Simulation summary

AgZn2AlSO3 in Cm
functional: r2SCAN+D4
volume: 13.7 Å³ per atom

SnHfSe4 in P-3m1, 2 + 2 superlattice
functional: r2SCAN+D3(BJ)
density: 6.577 g/cm³
mean distance to the nearest neighbour: 2.688 Å
lattice constant a: 3.788 Å
lattice constant c: 24.91 Å
mean distance from Sn to its 6 nearest neighbours: 2.701 Å
mean distance from Hf to its 6 nearest neighbours: 2.676 Å

ZnCaSi2N4 in I-4
functional: DFT (PBEsol)
volume: 11.2 Å³ per atom

Be2LiNaP2 in P-3m1
functional: PET-OMat-S (machine-learned potential)
remark: without LO-TO splitting
highest zone-center phonon frequency: 663 cm⁻¹